| Formula | Space group | Case | Theory | Result | expt. |
|---|---|---|---|---|---|
| Cu3AsS4 | Pmn21 | - | r²SCAN | net magnetic moment μ 0.00 μB/atom | - |
| potassium fluoride (KF) | Fm-3m | - | r²SCAN+rVV10 | net magnetic moment μ 0.00 μB/atom | - |
| LiNi2P2 | I4/mmm | (101) surface, treated as non-magnetic | GGA-PBE | vacuum work function 3.78 eV | - |
| U2W3Si4 | P21/c | (010) surface | r²SCAN | E_surf 2.07 J m-2 | - |
| CsLaZnTe3 | Cmcm | - | HSE | calculated smallest direct gap 2.29 eV | band gap = 2.12 eV (orthorhombic, approximate) |
| HfNiPb | F-43m | (110) surface, no spin | r²SCAN+rVV10 | E_surf 2.07 J m-2 | - |
| MgVO3 | Cmcm | neutral Vac_O center, O-rich limit | r²SCAN+U | formation energy E_f 5.84 eV | - |
| cerium monocarbide (CeC) | Fm-3m | - | r²SCAN+rVV10 | average volume per atom 17.3 Å^3/atom | - |
| Ba2HfSe4 | I4/mmm | - | r²SCAN+rVV10 | average volume per atom 30.8 Å^3/atom | - |
| L12 NbRh3 | - | (221) surface | GGA-PBE | E_surf 2.53 J m-2 | - |
| Tl3BO3 | P63/m | - | HSE | calculated smallest direct gap 2.28 eV | - |
| surface with HO–Si(O)–O–Si–Br dimers at a strain of +0.5% | - | - | VASP (PBE, half hole) | O 1s chemical shift -0.14 eV; Si 2p chemical shift for the right-hand atom 1.60 eV | - |
| KHg2-type SrAl2 | - | H_i center | r²SCAN | binding energy for single-H insertion 0.23 eV; effective volume of one added hydrogen atom 4.9 Å³; total magnetic moment of the cell with one extra H atom relative to the pristine cell 0.00 μ_B | - |
| Tl2CdCl4 | Fd-3m | - | HSE | calculated smallest direct gap 3.70 eV | - |
| chalcopyrite lithium gallium telluride | - | - | r²SCAN+rVV10 | net magnetic moment μ 0.00 μB/atom | - |
| sodium hydrogen sulfide (NaHS) | P21/m | - | r²SCAN+rVV10 | net magnetic moment μ 0.00 μB/atom | - |